Simulation summary

trigonal Mg₂ZnO₃ (space group P3m1), P3m1 chemical order, 33% hetero-pairs / HSE (remark: doubtful: it includes the strain energy of another functional's geometry) / energy relative to the P3m1 order with 17% unlike pairs: -2.304 meV/atom
CuPt-ordered InAlP₂ (space group R3m) / MS2 / energy relative to the P3m1 order with 17% unlike pairs: -3.937 meV/atom
hexagonal Ga₃PAs₂ (space group P6₃mc) / PET-MAD-S 1.6+D3(BJ) (machine-learned potential) / energy relative to the P3m1 order with 17% unlike pairs: 1.503 meV/atom
trigonal GaAlN₂ (space group P3m1), P3m1 chemical order, 50% hetero-pairs / DFT-LDA (remark: doubtful: it includes the strain energy of another functional's geometry) / energy relative to the P3m1 order with 17% unlike pairs: 1.484 meV/atom
trigonal In₄Se₃S (space group P3m1), P3m1 chemical order, 0% hetero-pairs / optB88-vdW / energy relative to the P3m1 order with 17% unlike pairs: -0.427 meV/atom
rhombohedral MgZnO₂ (space group R3m) / r²SCAN (remark: doubtful: it includes the strain energy of another functional's geometry) / energy relative to the P3m1 order with 17% unlike pairs: -6.973 meV/atom
trigonal GaAlAs₂ (space group P3m1), P3m1 chemical order, 50% hetero-pairs / GFN1-xTB (tight binding) / energy relative to the P3m1 order with 17% unlike pairs: -16.35 meV/atom
hexagonal Ga₂AlSb₃ (space group P6₃mc) / PET-OMAD-S (machine-learned potential) / energy relative to the P3m1 order with 17% unlike pairs: 0.766 meV/atom
trigonal YSc₃Al₂N₆ (space group P3̄m1) / revTPSS (remark: doubtful: it includes the strain energy of another functional's geometry) / energy relative to the P3m1 order with 17% unlike pairs: 2.950 meV/atom
hexagonal Sc₂GaN₃ (space group P6̄m2), P3m1 chemical order, 33% hetero-pairs / GGA-PBEsol / energy relative to the P3m1 order with 17% unlike pairs: -6.892 meV/atom